Within GGA-PBEsol, the (100) surface of MnNi2Cu in I4/mmm (7.2 Å film) is found to have a magnetic moment per atom of 1.13 μB/atom.

The (001) surface of Co2PtNi8 in C2/m (5.4 Å film) was studied in GGA-PBEsol, where its magnetic moment per atom equals 0.89 μB/atom.

A film with its surfaces parallel to the (0001) planes of Ru-Ir-Co compound RuIr2Co2 (~10 Å thick, indexed on the ordered crystal's axes, outermost Ir replaced by Ag) was studied in HSE, where its magnetic moment per atom equals 1.03 μB/atom.

Cs3RbRhO4 (cesium rubidium rhodium oxide) in Cm was studied in r²SCAN, where its magnetic moment per atom equals 0.33 μB/atom.

The (110) face of Fe-Co-Pt-Ni compound Fe5Co3PtNi in P4mm (film 7.7 angstroms in thickness) was studied in HSE, where its magnetic moment per atom equals 2.31 μB/atom.

Within vdW-DF-cx, Mg4NiO5 (magnesium nickel oxide) in C2/m is found to have a magnetic moment per atom of 0.20 μB/atom.

Within r²SCAN, MoRh2Co in Amm2 is found to have a magnetic moment per atom of 0.33 μB/atom.

Within HSE, MnRhTe in F-43m is found to have a magnetic moment per atom of 1.41 μB/atom.

The (100) face of Ru-Co-Ni compound RuCoNi in C2/m (film 5.2 angstroms in thickness) was studied in HSE, where its magnetic moment per atom equals 1.56 μB/atom.

A film with its surfaces parallel to the (11-20) planes of LaCrAs2 (lanthanum chromium arsenide) (with a thickness of about 8 Å, orientation given in the ordered crystal's own axes) was studied in LDA, where its magnetic moment per atom equals 0.72 μB/atom.

The (100) surface of NpNi2Ge2 in I4/mmm (8.0 Å film) was studied in SOGGA (remark: not the ground state), where its magnetic moment per atom equals 0.77 μB/atom.

A (100) film of WCo3 (about 8 Å thick ({0001} on the underlying hexagonal axes), with Ir for the outermost Co) was studied in HSE, where its magnetic moment per atom equals 0.57 μB/atom.

The (100) face of Fe-Co-Pt compound Fe2CoPt in I-4m2 (film 5.4 angstroms in thickness) was studied in HSE (remark: doubtful: the cells may be in different spin or electronic states, so their differences needn't come from the stated change), where its magnetic moment per atom equals 2.26 μB/atom.

The (100) face of BaWFeP2 (barium tungsten iron phosphide) in I-4m2 (film 5.8 angstroms in thickness) was studied in PBEsol+SOC, where its magnetic moment per atom equals 0.33 μB/atom.

The (10-10) face of CoSnF6 (cobalt tin fluoride) in R-3 (film 6.0 angstroms in thickness) was studied in r²SCAN, where its magnetic moment per atom equals 0.38 μB/atom.

Within BEEF-vdW, the Mn-Fe-Pt-Al compound Mn3FePt2Al6 in I4mm is found to have a magnetic moment per atom of 0.39 μB/atom.